Simulation summary

With r²SCAN, we obtain for Ca₅Sb₂Te₂ (Cmce) a bulk modulus of 38 GPa.
With r2SCAN+rVV10, we obtain for TaCo₂Te₂ (Pnma) a bulk modulus of 51 GPa.
Calculations on AgP2 (P21/c) with r²SCAN yield a bulk modulus of 72 GPa.
With r²SCAN, we obtain for Al₃₅PdN₃₆ (P3m1) a bulk modulus of 208 GPa.
With r2SCAN+U, we obtain for TiCrPdO₆ (P4₂nm) a bulk modulus of 234 GPa.
Calculations on NbYGe (P4/nmm) with r²SCAN yield a bulk modulus of 107 GPa.
Calculations on La3Cu3Sb4 (I-43d) with r²SCAN yield a bulk modulus of 74 GPa.
With r²SCAN, we obtain for Al₄Tb₂Ba₆O₁₅ (P2/c) a bulk modulus of 104 GPa.
With r²SCAN, we obtain for AlHfRh₂ (I4/mmm) a bulk modulus of 205 GPa.
Calculations on Pt₄Fe₃ (I4/mmm) with r²SCAN yield a bulk modulus of 219 GPa.
Calculations on YCuS2 (P3m1) with r²SCAN yield a bulk modulus of 80 GPa.
Calculations on corkite (PbFe₃PO₁₄SH₆) with r2SCAN+U yield a bulk modulus of 73 GPa.
With r2SCAN+rVV10, we obtain for In₁₅ZrAs₁₆ (I4̄2m) a bulk modulus of 58 GPa.
Calculations on NbSiSb (P4/nmm) with r²SCAN yield a bulk modulus of 142 GPa.
With r²SCAN, we obtain for Sc₅Cu₅O₁₃ (P1) a bulk modulus of 150 GPa.
Calculations on TiSc₂N₃ (P3̄m1) with r²SCAN yield a bulk modulus of 240 GPa.
Calculations on TlZn₄Tb₅ (P4/mmm) with r²SCAN yield a bulk modulus of 65 GPa.
With r²SCAN, we obtain for antiperovskite InTi₃C a bulk modulus of 157 GPa.
With r²SCAN, we obtain for Al₄GeS₄ (Pa3̄) a bulk modulus of 43 GPa.
With r²SCAN, we obtain for Cr₂MnSe₄ (C2/m) a bulk modulus of 62 GPa.
Calculations on Ga₂Co₁₅Sm₂ (R3̄m) with r²SCAN yield a bulk modulus of 157 GPa.
Calculations on Al₂PbO₅ (Cmcm) with r²SCAN yield a bulk modulus of 152 GPa.
Calculations on HgCd2O3 (C2/m) with r²SCAN yield a bulk modulus of 73 GPa.
Calculations on In₄Mg₆Sr (P6̄m2) with r2SCAN+rVV10 yield a bulk modulus of 43 GPa.
Calculations on half-Heusler BiNiY (F4̄3m) with r²SCAN yield a bulk modulus of 88 GPa.
Calculations on Ga₂Sc₅Sb (I4/mcm) with r2SCAN+rVV10 yield a bulk modulus of 80 GPa.
With r²SCAN, we obtain for InNbTeO5(TeO3) (Pca21) a bulk modulus of 77 GPa.
With LDA, we obtain for chalcopyrite MgSnAs2 (I-42d) a bulk modulus of 54 GPa.
With r2SCAN+U, we obtain for HgCu₇Sr₈F₃₂ (Immm) a bulk modulus of 72 GPa.
Calculations on V₆RuBiSr₄O₂₂ (P1) with r²SCAN yield a bulk modulus of 81 GPa.
With r²SCAN, we obtain for AlYbO₃ perovskite a bulk modulus of 217 GPa.
With r2SCAN+U, we obtain for CoAs2O6 (P-31m) a bulk modulus of 169 GPa.